Calculated properties

Q: What does r2SCAN with half a core hole give for an O atom (neighbours Zn at 1.94 Å (which has 4 O), In at 2.07 Å (6 O), In at 2.18 Å (6 O), In at 2.34 Å (6 O); 3.59 Å from the defect) at an O vacancy (charge +2; the missing O was bonded to 2 Ga and 1 Zn; nearest metals Zn at 1.9 Å, Ga at 2.1 Å, Ga at 2.7 Å, In at 3.6 Å and Ga at 3.8 Å) in amorphous InGaZnO4 (remark: such values missed their lab check; a learned potential made the glass; includes a lasting rearrangement of the glass)?
A: The shift of the onset of the O K-edge absorption (relative to the same atom without the defect) is -0.39 eV and the shift of the centroid of the O K-edge absorption (relative to the same atom without the defect) is 0.52 eV.